Calculated properties

crystal  system  theory  remark  result
clean hexagonal La2O3(0001)  F atom (in C4F3; bonded to C; F-C 1.36 Å; one of 2 alike) of reacted hexafluorobutadiene (split into 3 × F (on La) and C4F3 (on La and O)), adsorbed at an areal density of 0.83/nm²  r2SCAN on r2SCAN+rVV10 geometries  other products may be lower; a little less sure, as it converged slowly  Bader charge of F with the core hole (hole charge included) 0.05 e; number of electrons gained by the adsorbate on core-hole formation from Bader analysis, which overestimates the charge transfer 0.28
amorphous HfO2 with 6.7 F per nm²  surface F atom (bonded to Hf; accepting an H bond from N; 1.6 Å below the adsorbate-free surface's top heavy atom) beside intact adsorbed NH3, coverage 0.84 per nm²  r2SCAN on r2SCAN+rVV10 geometries  one small patch, and a learned potential made the glass; the surface is metastable, as it has a lower form; a bond of the surface opens  ground-state Bader charge of F -0.75 e; Bader charge of F with the core hole (hole charge included) 0.02 e